- LaZrCo (P4/nmm): DFT-r2SCAN plasma frequency 4.56 eV, rms Fermi velocity 4.41 ×10⁵ m/s, resistivity times mean free path 10.9 ×10⁻¹⁶ Ω m², lowest plasma frequency 4.23 eV, highest plasma frequency 5.14 eV, resistivity times mean free path along best axis 8.91 ×10⁻¹⁶ Ω m²
- KCuO (I4/mmm): DFT-r2SCAN nearest neighbours (Cu–O) 1.82 Å, nearest neighbours (K–O) 2.70 Å
- Fe₄Ni (I4/m): DFT-r2SCAN log moment slope with log volume 0.45, hydrostatic bulk modulus 186 GPa [experiment: Fe0.8Ni0.2 (alloy, ε (hcp), P63/mmc): bulk modulus = 171.8 GPa (high-pressure phase, extrapolated to zero pressure, diamond-anvil XRD)]
- MgPd4Sn3 (I4/mmm), 119Sn Mössbauer spectrum: DFT-r2SCAN mean isomer shift against CaSnO3 or SnO2 1.85 mm/s
- Sc2Ti2BiSb (I4mm): DFT-r2SCAN electrons per atom (filled shells, Bi 6p) 4.0, band centre from the Fermi level (filled shells, Bi 6p) -3.39 eV, electrons per atom (filled shells, Sb 5s) 1.5, band centre from the Fermi level (filled shells, Sb 5s) -10.22 eV, electrons per atom (filled shells, Sb 5p) 4.0, band centre from the Fermi level (filled shells, Sb 5p) -3.48 eV
- C₂₀H₁₄O₂S₂ (C2/c): r2SCAN+rVV10 electron mass (along a) 5.9 m_e, electron mass (along b) 9.1 m_e, electron mass (normal to the ab plane) 28 m_e
- Mn₂CoSi (Pmmm): DFT-r2SCAN elastic constant (C44) 105 GPa, elastic constant (C55) 114 GPa, elastic constant (C66) 150 GPa
- La₆As₅Te (C2/m): r2SCAN+rVV10 energy of formation -1.9 eV per atom
- Sr2PdCu3Sn4 (P-4m2): DFT-r2SCAN mean Bader basin volume (Sr) 19.5 Å³, mean Bader basin volume (Pd) 23.1 Å³, mean Bader basin volume (Cu) 18.6 Å³, mean Bader basin volume (Sn) 26.6 Å³
- Cu₂Mo₃Se₄ (P-1): DFT-r2SCAN plasma frequency 0.99 eV, rms Fermi velocity 1.32 ×10⁵ m/s, resistivity times mean free path 81.2 ×10⁻¹⁶ Ω m², lowest plasma frequency 0.65 eV, highest plasma frequency 1.37 eV, resistivity times mean free path along best axis 52.9 ×10⁻¹⁶ Ω m²
- C₁₄H₁₈Br₄GeN₂ (C2/m): r2SCAN+rVV10 hole mass (along b) 0.59 m_e, hole mass (at 7° from c) 12 m_e
- Mg₈RhIn₂ (Immm): DFT-r2SCAN electrons per atom (filled shells, Rh 4d) 9.0, band centre from the Fermi level (filled shells, Rh 4d) -2.15 eV, electrons per atom (filled shells, In 5s) 1.7, band centre from the Fermi level (filled shells, In 5s) -5.79 eV, electrons per atom (filled shells, In 5p) 3.8, band centre from the Fermi level (filled shells, In 5p) -2.39 eV